Simulation summary

| Crystal | Symmetry | Case | Theory | Result |
|---|---|---|---|---|
| bare NiAl(110) | - | surface Ni atom (bonded to 6 Al and 4 Ni, and to Ti of the adsorbate; 0.1 Å below the adsorbate-free surface's top heavy atom; one of 2 alike) beside intact adsorbed Ti(NMe2)4, coverage 1.08 per nm² | r²SCAN on r²SCAN+rVV10 geometries | Bader atomic charge q(Ni) in the electronic ground state -1.77 e; Bader charge on core-ionised Ni, counting the hole's positive charge -0.98 e |
| AlTiN$_2$ | #141 | Ni$_{i}$ migration, an ordered alloy | r2SCAN | q$_{Bader}$(Ni) at the transition state -0.10 e; magnetic moment of Ni at the transition state 0.0 Bohr magnetons; relaxation volume ΔV$_{rel}$ at the transition state 18.4 Å^3; minimum Ni-N distance at the transition state 1.74 Å; minimum Ni-Al distance at the transition state 2.00 Å; minimum Ni-Ti distance at the transition state 2.02 Å |